{"formula": "HfTiSi8C10", "sg": "Cm", "xc": "revPBE", "electron band mass [m₀]": 0.38}
{"formula": "Mg2Zn3CdO6", "sg": "Cm", "xc": "PBE+D3", "electron band mass [m₀]": 0.21}
{"formula": "Y2ScAlN4", "sg": "R-3m", "xc": "DFT-PBE", "electron band mass [m₀]": 0.27}
{"formula": "PbSi5C6", "sg": "Cm", "xc": "rSCAN", "remark": "doubtful", "electron band mass [m₀]": 0.31}
{"formula": "Bi3SbTe6", "sg": "Pm", "case": "isolated sheet, 2-layer-thick film", "xc": "GLLB-SC", "electron band mass [m₀]": 0.11}
{"formula": "beta-GaSe", "sg": "P63/mmc", "case": "isolated sheet, 2-layer-thick film", "xc": "DFT (LDA)", "electron band mass [m₀]": 0.13}
{"formula": "Al2Ga2NAs3", "sg": "C2", "xc": "DFT-PBE", "electron band mass [m₀]": 0.07}
{"formula": "InGaSeTe", "sg": "R3m", "xc": "revPBE+D3(BJ)", "electron band mass [m₀]": 0.10}
{"formula": "In2AlGaO6", "sg": "Cm", "xc": "DFT-PBEsol", "electron band mass [m₀]": 0.22}
{"formula": "ScAlInN3", "sg": "Cc", "xc": "vdW-DF-cx", "electron band mass [m₀]": 0.34}
{"formula": "LiO4I", "sg": "I41/a", "case": "isolated sheet, 3-layer-thick film", "xc": "PBEsol+D3", "electron band mass [m₀]": 0.73}
{"formula": "MgSnSiO5", "sg": "Amm2", "xc": "DFT-PBE", "electron band mass [m₀]": 0.34}
{"formula": "Hf2GeSi3N8", "sg": "Pm", "xc": "DFT-PBE", "electron band mass [m₀]": 0.45}
{"formula": "InAl3AsPSb2", "sg": "Cm", "xc": "PBE+D3", "remark": "doubtful", "electron band mass [m₀]": 0.26}
{"formula": "Bi3SbSe3Te3", "sg": "Pm", "case": "isolated sheet, 1-layer-thick film", "xc": "DFT (LDA)", "electron band mass [m₀]": 0.10}
{"formula": "monoclinic InSe", "case": "isolated sheet, 2-layer-thick film", "xc": "PBE+D3(BJ)", "electron band mass [m₀]": 0.33}